Simulation summary

According to r2SCAN+rVV10, tetragonal AgAlGeTe4 (space group I-4, no. 82) has an elastic constant (C11) of 48.2 GPa, an elastic constant (C12) of 22.8 GPa, an elastic constant (C13) of 28.4 GPa, an elastic constant (C33) of 49.9 GPa, an elastic constant (C44) of 25.6 GPa and an elastic constant (C66) of 24.7 GPa.
According to r²SCAN, hexagonal GaNiZn2 (space group P6_3/mmc, no. 194) has an elastic constant (C11) of 218 GPa, an elastic constant (C12) of 103 GPa, an elastic constant (C13) of 67.9 GPa, an elastic constant (C33) of 202 GPa and an elastic constant (C44) of 53.4 GPa.
At the r²SCAN level, rhombohedral In5Sn (space group R32, no. 155) shows an electrons per atom (filled shells, In 5s) of 1.3, a band centre from the Fermi level (filled shells, In 5s) of -4.43 eV, an electrons per atom (filled shells, In 5p) of 1.7, a band centre from the Fermi level (filled shells, In 5p) of -3.73 eV, an electrons per atom (filled shells, Sn 5s) of 1.6 and a band centre from the Fermi level (filled shells, Sn 5s) of -6.42 eV.
At the r2SCAN+U level, trigonal F6GaInNi (space group P312, no. 149) shows a mean electron effective mass of 4.20 electron masses.
According to r²SCAN, cubic Nb6PtRu (space group Pm-3, no. 200) has a mean Bader basin volume (Nb) of 15.3 Å³, a mean Bader basin volume (Ru) of 21.8 Å³ and a mean Bader basin volume (Pt) of 23.4 Å³.
According to r2SCAN shifted to the HSE06 gap with spin–orbit coupling, monoclinic As2BiLiO7 (space group C2, no. 5) has a refractive index at 589 nm (at 14° from c) of 1.97, a refractive index at 589 nm (along b) of 2.00 and a refractive index at 589 nm (at 23° from a) of 2.03.
At the r2SCAN+U level, orthorhombic BiMg2MnO6 (space group Cmcm, no. 63) shows a mean electron effective mass of 12.00 electron masses.
According to r2SCAN+rVV10, orthorhombic C8H12N2S2Zn2 (space group Cmc2_1, no. 36) has a hole mass (along c) of 1.0 m_e and a hole mass (along b) of 1.9 m_e.
At the r²SCAN level, Ca3La2Sb3O14 (space group C2/m) shows an electrons per atom (filled shells, Sb 5p) of 1.1, a band centre from the Fermi level (filled shells, Sb 5p) of -4.21 eV, an electrons per atom (filled shells, O 2p) of 5.0 and a band centre from the Fermi level (filled shells, O 2p) of -1.73 eV.
At the r²SCAN level, tetragonal AlY2 (space group I4/mmm, no. 139) shows an interband ε2 (0.5 eV) of 44, an interband ε2 (0.75 eV) of 53, an interband ε2 (1 eV) of 44, an interband ε2 (1.25 eV) of 26, an interband ε2 (1.5 eV) of 15 and an interband ε2 (2 eV) of 17.
According to r²SCAN, orthorhombic LaP3Y2 (space group Immm, no. 71) has a colour CIELAB (L*) of 64, a colour CIELAB (a*) of 2, a colour CIELAB (b*) of 0.00 and a colour CIELAB (C*) of 2.
At the r²SCAN level, orthorhombic RhZn2 (space group Cmcm, no. 63) shows a unscreened plasma energy of free electrons of 5.20 eV, a least unscreened plasma energy over polarisations of 4.18 eV, a lowest plasmon of 14.97 eV, a plasmonic quality −ε1/ε2 at 633 nm of 0.19, a sunlight absorbed by an opaque piece of 42 % and a daylight through a 10 nm film of 27 %.
According to r²SCAN, monoclinic CaHKO4Si (space group P2_1, no. 4) has a volume of 12.7 Å³ per atom.
According to r2SCAN+U, monoclinic Bi3Cr4GdO12 (space group Pm, no. 6) has an other spins edge below the valence band top of 0.01 eV and an other spins edge above the conduction band bottom of 0.02 eV.
According to HSE06, tetragonal BCuGdO5Ra (space group P4bm, no. 100) has a calculated least direct gap of 3.55 eV and a calculated band gap with spin-orbit coupling of 2.79 eV.
At the HSE06 level, monoclinic FLi2O2V (space group C2/m, no. 12) shows a calculated least direct gap of 3.03 eV.